{"formula": "beta-Ga₂O₃", "sg": "#12", "case": "Mn_Ga defect, Ga site with O coordination number 6 and average bond distance 2.00 Å, supercell moment 4 μB for charge 0, 5 μB for charge -1", "xc": "HISS", "remark": "such barriers missed their lab check, and real ones can be far lower", "classical barrier for electron capture at charge state 0 (configuration-coordinate diagram) [eV]": 0.00, "activation barrier for capture of an electron at charge 0, Marcus model [eV]": 0.00}
{"formula": "alpha-Al2O3", "sg": "R-3c", "case": "Sb on Al's site, net spin 1 μB at charge -3 and 0 μB at charge -4, in a metastable form at charge -4", "xc": "HSE06", "remark": "one charge is never the lowest (negative U); an unsure charge correction; such barriers missed their lab check, and real ones can be far lower", "classical barrier for electron capture at charge state -3 (configuration-coordinate diagram) [eV]": 0.30, "activation barrier for capture of an electron at charge -3, Marcus model [eV]": 0.29}
{"formula": "InGaZnO₄", "sg": "#10", "case": "V_O-Al_Zn pair, cation-ordered cell, O site with 3 In + 1 Zn neighbours and average bond length 2.12 Å, M = 0 μB at charge +3, M = 1 μB at charge +2", "xc": "r²SCAN", "remark": "one charge is never the lowest (negative U); the pair isn't bound at some charges; from an extrapolated curve; such barriers missed their lab check, and real ones can be far lower", "classical barrier for electron capture at charge state +3 (configuration-coordinate diagram) [eV]": 0.04, "activation barrier for capture of an electron at charge +3, Marcus model [eV]": 0.06, "hole capture barrier from Marcus theory (initial charge state +2) [eV]": 0.17}
{"formula": "m-HfO₂", "case": "Ruᵢ defect, total magnetic moment 1 μB for q = -1 and 0 μB for q = -2", "xc": "HISS", "remark": "one charge is never the lowest (negative U); such barriers missed their lab check, and real ones can be far lower", "classical barrier for electron capture at charge state -1 (configuration-coordinate diagram) [eV]": 0.00, "activation barrier for capture of an electron at charge -1, Marcus model [eV]": 0.00}
{"formula": "hafnon (HfSiO₄)", "case": "V_O defect, total magnetic moment 0 μB for q = 0 and 1 μB for q = -1", "xc": "DD-r²SCAN", "remark": "one charge is never the lowest (negative U); the carrier changes its orbital on the way; from an extrapolated curve; such barriers missed their lab check, and real ones can be far lower", "classical barrier for electron capture at charge state 0 (configuration-coordinate diagram) [eV]": 0.00}
{"formula": "4H-SiC", "case": "Ti_Si defect, quasi-cubic Si site, spin moment 0 μB in charge state 0 and 1 μB in charge state -1", "xc": "HISS", "remark": "such barriers missed their lab check, and real ones can be far lower", "classical barrier for electron capture at charge state 0 (configuration-coordinate diagram) [eV]": 0.02, "activation barrier for capture of an electron at charge 0, Marcus model [eV]": 0.02}
{"formula": "Si", "case": "Zn_Si defect, total magnetic moment 2 μB for q = 0 and 1 μB for q = -1", "xc": "HSE06", "remark": "the spin is unsure; the carrier changes its orbital on the way; from an extrapolated curve; such barriers missed their lab check, and real ones can be far lower", "classical barrier for electron capture at charge state 0 (configuration-coordinate diagram) [eV]": 0.77, "activation barrier for capture of an electron at charge 0, Marcus model [eV]": 1.04, "hole capture barrier Eb (classical, CCD, initial charge state q = -1) [eV]": 0.14, "hole capture barrier from Marcus theory (initial charge state -1) [eV]": 0.07}
{"formula": "GaN", "case": "Os_Ga defect, total magnetic moment 1 μB for q = +2 and 0 μB for q = +1", "xc": "DD-r²SCAN", "remark": "from an extrapolated curve; such barriers missed their lab check, and real ones can be far lower", "hole capture barrier Eb (classical, CCD, initial charge state q = +1) [eV]": 0.28}
{"formula": "zinc-blende SiGe", "sg": "F-43m", "case": "C on Si's site next to a vacancy of Si, an ordered alloy, net spin 0 μB at charge 0 and 1 μB at charge -1", "xc": "HSE06", "remark": "the same atoms are lower as another defect; the spin is unsure; the carrier changes its orbital on the way; from an extrapolated curve; such barriers missed their lab check, and real ones can be far lower", "classical barrier for electron capture at charge state 0 (configuration-coordinate diagram) [eV]": 0.88}
{"formula": "Ge", "case": "V_Ge-Ga_Ge pair, total magnetic moment 0 μB for q = -1 and 1 μB for q = -2", "xc": "HISS", "remark": "the spin is unsure; such barriers missed their lab check, and real ones can be far lower", "classical barrier for electron capture at charge state -1 (configuration-coordinate diagram) [eV]": 0.44, "activation barrier for capture of an electron at charge -1, Marcus model [eV]": 0.73}
{"formula": "α-quartz SiO₂", "sg": "#154", "case": "V_O defect, total magnetic moment 0 μB for q = +2 and 1 μB for q = +1", "xc": "r²SCAN", "remark": "one charge is never the lowest (negative U); the carrier changes its orbital on the way; one vibration describes it poorly; such barriers missed their lab check, and real ones can be far lower", "hole capture barrier Eb (classical, CCD, initial charge state q = +1) [eV]": 0.00, "hole capture barrier from Marcus theory (initial charge state +1) [eV]": 0.00}
{"formula": "monoclinic ZrO2", "sg": "P21/c", "case": "Te on O's site, on the O site with 3 Zr neighbours at a mean 2.09 Å, net spin 1 μB at charge +3 and 0 μB at charge +2, in a metastable form at charge +3", "xc": "r²SCAN", "remark": "it has rearranged away from the named sites; one charge is never the lowest (negative U); the host also self-traps holes; such barriers missed their lab check, and real ones can be far lower", "hole capture barrier Eb (classical, CCD, initial charge state q = +2) [eV]": 0.09, "hole capture barrier from Marcus theory (initial charge state +2) [eV]": 0.06}
{"formula": "β-Si3N4", "sg": "P63/m", "case": "As on N's site, on the N site with 3 Si neighbours at a mean 1.74 Å, net spin 1 μB at charge +1 and 0 μB at charge 0, in a metastable form at charge +1", "xc": "r²SCAN", "remark": "one charge is never the lowest (negative U); from an extrapolated curve; such barriers missed their lab check, and real ones can be far lower", "hole capture barrier Eb (classical, CCD, initial charge state q = 0) [eV]": 0.11, "hole capture barrier from Marcus theory (initial charge state 0) [eV]": 0.13}
{"formula": "zinc-blende InP", "sg": "F-43m", "case": "Ga on P's site, net spin 1 μB at charge -1 and 0 μB at charge -2", "xc": "HSE06", "remark": "from an extrapolated curve; such barriers missed their lab check, and real ones can be far lower", "hole capture barrier Eb (classical, CCD, initial charge state q = -2) [eV]": 1.04}